Ba$_{3}$Ho$_{4}$O$_{9}$ (R32, rhombohedral) / PBEsol / formation energy from the elements: -3.29 eV atom⁻¹